[PBEsol] Rh3Ga4 (R-3m): N(E) within ~0.4 eV of E_F = 0.436 states/eV per atom
[PBEsol] TaRh4Al5(110) (P4/mmm), 4.2 Å thin film (remark: doubtful): N(E) within ~0.2 eV of E_F = 0.532 states/eV per atom
[LDA] Sn4SbP2 (R-3m): computed E_gap = 0.00 eV
[r2SCAN] Hf3FeN (Cmcm), aluminum on the iron site, substitution level 1/6: N(E) within ~0.4 eV of E_F = 0.558 states/eV per atom
[HSE06] RbHS(010) (P21/m), 15.1 Å thin film: computed smallest valence-to-conduction band gap at the same k-point = 3.932 eV
[BEEF-vdW] Ni2GaP (P21/c) (remark: doubtful: it includes the strain energy of another functional's geometry): ΔE_f = -0.42 eV per atom
[HSE06] HfB12(001) (Fm-3m), 7.3 Å thin film (remark: doubtful: it includes the strain energy of another functional's geometry): γ_surf = 4.23 J m⁻²
[r2SCAN] ZrNi4In (F-43m), aluminum on the indium site, substitution level 1/4: lattice parameter a = 6.830 Å, average nearest-neighbor distance at the 16-coordinate dopant site = 2.831 Å, relative variation of the volume per atom = -1.341 %